Computed values

[CCSD(T)//PBE0-D3(BJ)] gas-phase reaction Sn(tfac)2 → Sn(tfac) + tfac, tfac: trifluoroacetylacetonato (remark: not checked against measurements): ΔH_diss(298 K) of the bond = 372.5 kJ mol⁻¹
[rev-vdW-DF2] Sb in place of one Rh atom 2.3 Å below the Al/Rh-terminated RhAl(110) surface (remark: this method missed its lab check on pure metals; metastable, as a structure with a displaced host atom lies over 1 eV lower): substitution energy of Sb for Rh (Sb referenced to gas-phase SbH₃ minus 3/2 H₂, Rh to solid Rh) = 2.32 eV, energy change on moving the impurity to this site from an equivalent site 4.3 Å below the surface = -1.22 eV
[r2SCAN+rVV10] SiBCN glass (H atomic fraction 8%, model stoichiometry Si₂₈B₂₄N₅₄C₈H₁₀), one N2 molecule, at one cell's bottleneck, in a ring of 3 Si, 4 B, 1 C and 6 N atoms, centred 1.4 Å from the nearest atom of the undisturbed glass, closest contact N to H 1.91 Å (remark: not checked against measurements; the glass is a bond-switching model; for the intact gas, which may also react with the glass): activation energy for permeation, from the gas phase to the top of the easiest path through the glass = 1.96 eV, diffusion barrier (highest point on the lowest-barrier path through the glass, relative to the lowest-energy site) = 2.34 eV, ZPE correction to the permeation barrier = 0.07 eV
[DLPNO-CCSD(T)/CBS//B3LYP-D4 plus ωB97M-V/SMD solvation] Si-H bond oxidation by HO₂⁻ in water (Si cluster model SiH(SiH₃)₂-H), explicit solvation by 3 extra waters, 1 molar etchant, oxidation in more than one elementary step (remark: this method missed its lab check): Gibbs free energy of association of the separated reactants into the reactant complex at 25 °C = 30.3 kJ mol⁻¹, Gibbs free energy of the first transition state (Si-O bond formation) relative to the separated reactants at 25 °C = 35.0 kJ mol⁻¹, ΔG of the adduct intermediate with respect to the separate reactants at 25 °C = 24.7 kJ mol⁻¹, TS2 free energy relative to the sum of the isolated reactants (H-O forms as Si-H and O-O break with H transfer, T = 25 °C) = 71.0 kJ mol⁻¹, Gibbs energy ΔG of the post-reactive complex relative to the reactants at infinite separation (25 °C) = -423.3 kJ mol⁻¹
[transition-state theory on r2SCAN+rVV10 (no better than guessing on published processes)] TiN(111) with a full O layer on the sites of the next N layer and one third of the O terminated by H, versus amorphous SiO₂ (4.1 OH/nm²), initial uptake of dichlorobis(cyclopentadienyl)hafnium with no inhibitor, 10 Pa precursor partial pressure (remark: this method missed its lab check on sticking probabilities; first steps on ideal surfaces, not a film's selectivity; one patch of a glass that a learned potential made; the limits are for a further step that takes 1 s or no time; the reference surface relaxed to a lower form; the slab has a lower form; this approach missed its lab check on selectivity; uptake on SiO2 may be too low; uptake on oxidised TiN may be too low): lower bound on log10 of the oxidized TiN:SiO₂ uptake-rate ratio at 150 °C = -11.9, log10 of the oxidized-TiN/SiO₂ uptake rate ratio, upper limit, at 150 °C = -9.8
[optB88-vdW//rev-vdW-DF2] CH3C adsorbed on Ni(111) (remark: the same calculation in rev-vdW-DF2 missed its lab check): formation energy with CH₄(g) and H₂(g) as reference states = 1.27 eV
[HSE06-D3(BJ)//r2SCAN+rVV10] amorphous SiO₂ slab with an areal density of 4.1 OH per nm², etch step (*O)2Si(OH)2 + HF(g) + H2O(g) → (*O)2SiF(OH) + H2O(g) + H2O(g) (HF replacing OH, with H2O as the proton's relay), Si site with initial Si–O bond lengths of 1.60, 1.63, 1.64 and 1.64 Å, cell area 1.45 nm² (remark: r2SCAN+rVV10 missed its lab check on barriers; one patch of a glass that a learned potential made; one site of one small amorphous model; the surface is metastable, as it has a lower form): activation energy Ea, referenced to the adsorbed state = 0.77 eV, apparent activation barrier relative to the separated reactants = -0.59 eV, reverse barrier from the adsorbed products = 0.35 eV, max_(i<j) (Ej − Ei) along the reaction path, including desorption = 1.24 eV
[ωB97X-D3(BJ)] gaseous CoH(chd)⁺, doublet, rearranged, cation of: (1,3-cyclohexadiene)hydridocobalt: shortest cobalt–hydrogen distance = 2.035 angstrom, shortest cobalt–carbon distance = 2.015 angstrom